| Compound | Space group | Case | Functional | Remark | Result |
|---|---|---|---|---|---|
| Pt5NiP | P4/mmm | Sb substituting for P, 1 in 4 | DFT-HSE06 | not the ground state; doubtful | D(E) averaged from about 0.4 eV below to about 0.4 eV above EF 0.586 states/eV per atom |
| LaNi3Cu | Imma | - | DFT-r2SCAN | - | D(E) averaged from about 0.4 eV below to about 0.4 eV above EF 0.816 states/eV per atom |
| FeAl6 | Cmcm | Ga substituting for Al (site 2 of 3), 1 in 24 | DFT-HSE06 | - | D(E) averaged from about 0.4 eV below to about 0.4 eV above EF 0.250 states/eV per atom |
| fcc elemental rhodium | - | Gd_{Rh} defect, 1 in 27 | DFT-r2SCAN | - | D(E) averaged from about 0.4 eV below to about 0.4 eV above EF 1.351 states/eV per atom; spin polarization near EF 0.17 %; total magnetization of the cell 6.582 Bohr magnetons; maximum local spin moment 6.999 Bohr magnetons |
| NpIrSn | P6̄2m, no. 189 | - | DFT-PBEsol | - | D(E) averaged from about 0.4 eV below to about 0.4 eV above EF 2.125 states/eV per atom; spin polarization near EF 82.43 %; maximum local spin moment 3.249 Bohr magnetons |
| La₂Au₃Zn₄Ga | P4̄m2, no. 115 | - | DFT-HSE06 | - | D(E) averaged from about 0.4 eV below to about 0.4 eV above EF 0.514 states/eV per atom |
| beta-tantalum heminitride | - | Sb_{Ta} defect, 1 in 18 | mBEEF | - | D(E) averaged from about 0.4 eV below to about 0.4 eV above EF 0.388 states/eV per atom |
| molybdenum mononitride | P31c, no. 159 | Hf_{Mo} defect (site 1 of 2), 1 in 24 | optB88-vdW | - | D(E) averaged from about 0.4 eV below to about 0.4 eV above EF 0.406 states/eV per atom |
| 2H-NbSe2 | P63/mmc | Ge substituting for Se, 1 in 16 | r2SCAN+D3(BJ) | doubtful: the cells may differ in a second way, such as a distortion that only some of them made, so their differences needn't come from the stated change | D(E) averaged from about 0.4 eV below to about 0.4 eV above EF 0.572 states/eV per atom |
| epsilon-FeSi-type nickel monosilicide | - | - | DFT-r2SCAN | - | D(E) averaged from about 0.4 eV below to about 0.4 eV above EF 0.322 states/eV per atom |
| WRu₅Si₄ | P4/mmm, no. 123 | - | rev-vdW-DF2 | doubtful | D(E) averaged from about 0.4 eV below to about 0.4 eV above EF 0.307 states/eV per atom |
| Zr₃Co₂Ga₄ | P6̄, no. 174 | neutral Co_{Ga} defect (9-fold site), 27-atom cell | HSEsol | - | D(E) averaged from about 0.4 eV below to about 0.4 eV above EF 0.502 states/eV per atom |
| Ta₂WMo₂ | Fmm2, no. 42 | neutral v_{Mo} defect (8-fold site), 35-atom cell | r2SCAN+SOC | - | D(E) averaged from about 0.4 eV below to about 0.4 eV above EF 0.674 states/eV per atom |
| Ru2CoPtAl4 | Cmmm | neutral Ru vacancy, 32-atom cell | DFT-r2SCAN | - | D(E) averaged from about 0.4 eV below to about 0.4 eV above EF 0.352 states/eV per atom; spin polarization near EF 0.67 %; total magnetization of the cell 2.702 Bohr magnetons; maximum local spin moment 1.095 Bohr magnetons |
| IrB3 | P-6m2 | neutral Ir vacancy, 72-atom cell | DFT-PBEsol | - | D(E) averaged from about 0.4 eV below to about 0.4 eV above EF 0.382 states/eV per atom |
| Ti₂CoGa | P4/mmm, no. 123 | Pd_{Co} defect, 1 in 8 | DFT-r2SCAN | - | D(E) averaged from about 0.4 eV below to about 0.4 eV above EF 0.937 states/eV per atom |
| SrMg₂ScAu₄ | R3̄m, no. 166 | neutral Mg_{Sc} defect, 32-atom cell | DFT-r2SCAN | - | D(E) averaged from about 0.4 eV below to about 0.4 eV above EF 0.478 states/eV per atom |
| MnFeGa₁₂ | Amm2, no. 38 | neutral v_{Ga} defect (next to 2 Fe and 9 Ga), 28-atom cell | DFT-PBEsol | - | D(E) averaged from about 0.4 eV below to about 0.4 eV above EF 0.396 states/eV per atom |
| ZrPtGa | P63/mmc | neutral Ga vacancy, 36-atom cell | HISS | - | D(E) averaged from about 0.4 eV below to about 0.4 eV above EF 0.520 states/eV per atom |
| Ba₂AuCu | Amm2, no. 38 | neutral v_{Au} defect, 24-atom cell | vdW-DF3-opt2 | - | D(E) averaged from about 0.4 eV below to about 0.4 eV above EF 0.771 states/eV per atom |
| GeTiTe₃ | - | I_{Te} defect in a sheet, 1 in 24 | DFT (LDA) | - | D(E) averaged from about 0.4 eV below to about 0.4 eV above EF 0.757 states/eV per atom |
| Nb₄WC₂N₃ | P6̄m2, no. 187 | Hf_{W} defect, 1 in 4 | DFT-PBEsol | - | D(E) averaged from about 0.4 eV below to about 0.4 eV above EF 0.356 states/eV per atom |
| Y₃Ni₈Ga | Cm, no. 8 | - | r2SCAN+SOC | - | D(E) averaged from about 0.4 eV below to about 0.4 eV above EF 0.746 states/eV per atom |
| HfZr₂TiN₂ | Amm2, no. 38 | O_{N} defect (next to 2 Hf, 2 Ti and 2 Zr), 1 in 8 | vdW-DF | - | D(E) averaged from about 0.4 eV below to about 0.4 eV above EF 0.529 states/eV per atom |
| Pd₁₂Ag₃Cu | P4/mmm, no. 123 | - | DFT (LDA) | - | D(E) averaged from about 0.4 eV below to about 0.4 eV above EF 1.016 states/eV per atom |
| full-Heusler MnCo₂Sn | - | Pb_{Mn} defect, 1 in 8 | DFT-PBEsol | - | D(E) averaged from about 0.4 eV below to about 0.4 eV above EF 0.456 states/eV per atom; spin polarization near EF 36.65 %; total magnetization of the cell 37.12 Bohr magnetons; maximum local spin moment 3.253 Bohr magnetons |
| SrCuGa₆ | P4/mmm, no. 123 | - | DFT-r2SCAN | - | D(E) averaged from about 0.4 eV below to about 0.4 eV above EF 0.237 states/eV per atom |
| Chevrel phase Mo₆CdS₈ | - | O_{S} defect (next to 1 Cd and 3 Mo), 1 in 16 | DFT-HSE06 | - | D(E) averaged from about 0.4 eV below to about 0.4 eV above EF 0.463 states/eV per atom |
| Ba3Ga5 | P63/mmc | neutral Ga vacancy (4-fold site), 32-atom cell | DFT-r2SCAN | - | D(E) averaged from about 0.4 eV below to about 0.4 eV above EF 0.426 states/eV per atom |
| Sr₆N₂OF₃ | C2/m, no. 12 | neutral Nᵢ defect, 36-atom cell | r2SCAN+D3(BJ)-ATM | - | D(E) averaged from about 0.4 eV below to about 0.4 eV above EF 0.001 states/eV per atom |
| FeRh4AuGa2 | P4/mmm | neutral Ga vacancy (next to 4 Au and 8 Rh), 32-atom cell | DFT-HSE06 | - | D(E) averaged from about 0.4 eV below to about 0.4 eV above EF 0.402 states/eV per atom; spin polarization near EF -27.32 %; maximum local spin moment 3.641 Bohr magnetons |
| Sr₄Ru₂CoNiSi₄ | I4̄2m, no. 121 | - | HSE12s | - | D(E) averaged from about 0.4 eV below to about 0.4 eV above EF 0.445 states/eV per atom; mixing enthalpy with respect to P4̄m2 Sr₂RuCoSi₂ and P4̄m2 Sr₂RuNiSi₂ -0.298 meV per atom |